First-principles data

crystal  space group  functional  result
HfZr2Cu3Al3  Amm2  r2SCAN  plasma frequency ω<sub>p</sub> 1.88 eV; root-mean-square Fermi velocity 2.65 ×10⁵ m/s; ρ<sub>0</sub> × λ 39.2 ×10⁻¹⁶ Ω m²; plasma frequency along the direction where it is lowest 1.85 eV; ħω_p (max) 1.94 eV; figure of merit ρλ along the optimal transport axis 38.1 ×10⁻¹⁶ Ω m²
tetragonal SrCu<sub>4</sub>Si<sub>2</sub>  #140  r2SCAN  plasma frequency ω<sub>p</sub> 4.92 eV; root-mean-square Fermi velocity 7.07 ×10⁵ m/s; ρ<sub>0</sub> × λ 15.4 ×10⁻¹⁶ Ω m²; plasma frequency along the direction where it is lowest 4.68 eV; ħω_p (max) 5.38 eV; figure of merit ρλ along the optimal transport axis 12.7 ×10⁻¹⁶ Ω m²
hexagonal Ca<sub>2</sub>Pd<sub>7</sub>Al<sub>12</sub>  #174  r2SCAN  plasma frequency ω<sub>p</sub> 3.80 eV; root-mean-square Fermi velocity 5.30 ×10⁵ m/s; ρ<sub>0</sub> × λ 20.4 ×10⁻¹⁶ Ω m²; plasma frequency along the direction where it is lowest 2.65 eV; ħω_p (max) 5.42 eV; figure of merit ρλ along the optimal transport axis 11.3 ×10⁻¹⁶ Ω m²
TiV2Ir9  P4/mmm  r2SCAN  plasma frequency ω<sub>p</sub> 4.57 eV; root-mean-square Fermi velocity 4.94 ×10⁵ m/s; ρ<sub>0</sub> × λ 12.8 ×10⁻¹⁶ Ω m²; plasma frequency along the direction where it is lowest 3.77 eV; ħω_p (max) 4.93 eV; figure of merit ρλ along the optimal transport axis 11.1 ×10⁻¹⁶ Ω m²
monoclinic Sr<sub>5</sub>Zn<sub>5</sub>Ga<sub>2</sub>  #12  r2SCAN  plasma frequency ω<sub>p</sub> 3.17 eV; root-mean-square Fermi velocity 4.02 ×10⁵ m/s; ρ<sub>0</sub> × λ 20.9 ×10⁻¹⁶ Ω m²; plasma frequency along the direction where it is lowest 3.11 eV; ħω_p (max) 3.23 eV; figure of merit ρλ along the optimal transport axis 18.9 ×10⁻¹⁶ Ω m²
Li4MnU3Se8  R-3m  r2SCAN  plasma frequency ω<sub>p</sub> 1.53 eV; root-mean-square Fermi velocity 3.34 ×10⁵ m/s; ρ<sub>0</sub> × λ 70.9 ×10⁻¹⁶ Ω m²; plasma frequency along the direction where it is lowest 0.37 eV; ħω_p (max) 1.86 eV; figure of merit ρλ along the optimal transport axis 48.3 ×10⁻¹⁶ Ω m²
EuScGe  I4/mmm  r2SCAN  plasma frequency ω<sub>p</sub> 0.36 eV; root-mean-square Fermi velocity 0.85 ×10⁵ m/s; ρ<sub>0</sub> × λ 394 ×10⁻¹⁶ Ω m²; plasma frequency along the direction where it is lowest 0.15 eV; ħω_p (max) 0.42 eV; figure of merit ρλ along the optimal transport axis 284 ×10⁻¹⁶ Ω m²
TaNiRuZn  F-43m  r2SCAN  plasma frequency ω<sub>p</sub> 4.30 eV; root-mean-square Fermi velocity 3.83 ×10⁵ m/s; ρ<sub>0</sub> × λ 10.8 ×10⁻¹⁶ Ω m²; spin polarisation of the current 19 %
tetragonal Mn<sub>5</sub>B<sub>3</sub>  #140  r2SCAN  plasma frequency ω<sub>p</sub> 2.86 eV; root-mean-square Fermi velocity 2.65 ×10⁵ m/s; ρ<sub>0</sub> × λ 17.7 ×10⁻¹⁶ Ω m²; plasma frequency along the direction where it is lowest 2.56 eV; ħω_p (max) 3.38 eV; figure of merit ρλ along the optimal transport axis 13.3 ×10⁻¹⁶ Ω m²
monoclinic Sc<sub>6</sub>PTe<sub>5</sub>  #12  r2SCAN  plasma frequency ω<sub>p</sub> 1.80 eV; root-mean-square Fermi velocity 2.36 ×10⁵ m/s; ρ<sub>0</sub> × λ 38.7 ×10⁻¹⁶ Ω m²; plasma frequency along the direction where it is lowest 1.65 eV; ħω_p (max) 1.96 eV; figure of merit ρλ along the optimal transport axis 32.6 ×10⁻¹⁶ Ω m²
orthorhombic Th<sub>3</sub>AuC  #63  r2SCAN  plasma frequency ω<sub>p</sub> 3.41 eV; root-mean-square Fermi velocity 3.87 ×10⁵ m/s; ρ<sub>0</sub> × λ 17.2 ×10⁻¹⁶ Ω m²; plasma frequency along the direction where it is lowest 2.99 eV; ħω_p (max) 3.92 eV; figure of merit ρλ along the optimal transport axis 12.7 ×10⁻¹⁶ Ω m²
rhombohedral Mn<sub>3</sub>Sb(PO<sub>4</sub>)<sub>6</sub>  #146  r2SCAN+U  plasma frequency ω<sub>p</sub> 0.37 eV; root-mean-square Fermi velocity 0.40 ×10⁵ m/s; ρ<sub>0</sub> × λ 162 ×10⁻¹⁶ Ω m²; plasma frequency along the direction where it is lowest 0.28 eV; ħω_p (max) 0.50 eV; figure of merit ρλ along the optimal transport axis 95.8 ×10⁻¹⁶ Ω m²
trigonal Mg<sub>6</sub>IrPt<sub>2</sub>  #164  r2SCAN  plasma frequency ω<sub>p</sub> 4.96 eV; root-mean-square Fermi velocity 6.97 ×10⁵ m/s; ρ<sub>0</sub> × λ 15.3 ×10⁻¹⁶ Ω m²; plasma frequency along the direction where it is lowest 4.74 eV; ħω_p (max) 5.06 eV; figure of merit ρλ along the optimal transport axis 15.0 ×10⁻¹⁶ Ω m²
tetragonal TaSiSe  #129  r2SCAN+rVV10  plasma frequency ω<sub>p</sub> 3.80 eV; root-mean-square Fermi velocity 5.17 ×10⁵ m/s; ρ<sub>0</sub> × λ 18.6 ×10⁻¹⁶ Ω m²; plasma frequency along the direction where it is lowest 1.80 eV; ħω_p (max) 4.47 eV; figure of merit ρλ along the optimal transport axis 13.3 ×10⁻¹⁶ Ω m²
BaLaNi2Sb2  P-3m1  r2SCAN+rVV10  plasma frequency ω<sub>p</sub> 2.93 eV; root-mean-square Fermi velocity 4.92 ×10⁵ m/s; ρ<sub>0</sub> × λ 29.3 ×10⁻¹⁶ Ω m²; plasma frequency along the direction where it is lowest 0.48 eV; ħω_p (max) 3.57 eV; figure of merit ρλ along the optimal transport axis 19.8 ×10⁻¹⁶ Ω m²
orthorhombic Ti<sub>6</sub>FeCo<sub>5</sub>  #65  r2SCAN  plasma frequency ω<sub>p</sub> 4.00 eV; root-mean-square Fermi velocity 3.78 ×10⁵ m/s; ρ<sub>0</sub> × λ 12.6 ×10⁻¹⁶ Ω m²; plasma frequency along the direction where it is lowest 3.99 eV; ħω_p (max) 4.01 eV; figure of merit ρλ along the optimal transport axis 12.5 ×10⁻¹⁶ Ω m²
tetragonal ordered Hf<sub>0.5</sub>Ti<sub>0.5</sub>CuSn<sub>2</sub>  #99  r2SCAN  plasma frequency ω<sub>p</sub> 3.99 eV; root-mean-square Fermi velocity 4.53 ×10⁵ m/s; ρ<sub>0</sub> × λ 15.1 ×10⁻¹⁶ Ω m²; plasma frequency along the direction where it is lowest 3.30 eV; ħω_p (max) 4.29 eV; figure of merit ρλ along the optimal transport axis 13.5 ×10⁻¹⁶ Ω m²
tetragonal ordered RhGa<sub>0.5</sub>Al<sub>0.5</sub>  #123  r2SCAN  plasma frequency ω<sub>p</sub> 4.92 eV; root-mean-square Fermi velocity 6.93 ×10⁵ m/s; ρ<sub>0</sub> × λ 16.1 ×10⁻¹⁶ Ω m²
tetragonal ordered Sc<sub>2</sub>Mg<sub>0.5</sub>Zn<sub>2.5</sub>  #123  r2SCAN  plasma frequency ω<sub>p</sub> 3.68 eV; root-mean-square Fermi velocity 3.82 ×10⁵ m/s; ρ<sub>0</sub> × λ 15.6 ×10⁻¹⁶ Ω m²; plasma frequency along the direction where it is lowest 3.16 eV; ħω_p (max) 3.91 eV; figure of merit ρλ along the optimal transport axis 13.9 ×10⁻¹⁶ Ω m²
Ca3Au3Ga  C2/m  r2SCAN  plasma frequency ω<sub>p</sub> 3.43 eV; root-mean-square Fermi velocity 4.47 ×10⁵ m/s; ρ<sub>0</sub> × λ 20.6 ×10⁻¹⁶ Ω m²; plasma frequency along the direction where it is lowest 2.32 eV; ħω_p (max) 4.07 eV; figure of merit ρλ along the optimal transport axis 14.5 ×10⁻¹⁶ Ω m²
orthorhombic La<sub>2</sub>GeP  #63  r2SCAN+rVV10  plasma frequency ω<sub>p</sub> 2.20 eV; root-mean-square Fermi velocity 3.66 ×10⁵ m/s; ρ<sub>0</sub> × λ 37.7 ×10⁻¹⁶ Ω m²; plasma frequency along the direction where it is lowest 1.75 eV; ħω_p (max) 2.77 eV; figure of merit ρλ along the optimal transport axis 23.3 ×10⁻¹⁶ Ω m²
monoclinic Y<sub>5</sub>Pt<sub>2</sub>O<sub>12</sub>  #12  r2SCAN  plasma frequency ω<sub>p</sub> 0.80 eV; root-mean-square Fermi velocity 1.07 ×10⁵ m/s; ρ<sub>0</sub> × λ 86.4 ×10⁻¹⁶ Ω m²; plasma frequency along the direction where it is lowest 0.35 eV; ħω_p (max) 1.08 eV; figure of merit ρλ along the optimal transport axis 52.4 ×10⁻¹⁶ Ω m²
NiPu2HfS5  Cmc21  r2SCAN  plasma frequency ω<sub>p</sub> 0.20 eV; root-mean-square Fermi velocity 0.88 ×10⁵ m/s; plasma frequency along the direction where it is lowest 0.10 eV; ħω_p (max) 0.28 eV; figure of merit ρλ along the optimal transport axis 691 ×10⁻¹⁶ Ω m²; spin polarisation of the current 43 %
tetragonal La<sub>2</sub>AgSb<sub>4</sub>  #115  r2SCAN+rVV10  plasma frequency ω<sub>p</sub> 4.63 eV; root-mean-square Fermi velocity 7.59 ×10⁵ m/s; ρ<sub>0</sub> × λ 19.4 ×10⁻¹⁶ Ω m²; plasma frequency along the direction where it is lowest 1.80 eV; ħω_p (max) 5.52 eV; figure of merit ρλ along the optimal transport axis 13.9 ×10⁻¹⁶ Ω m²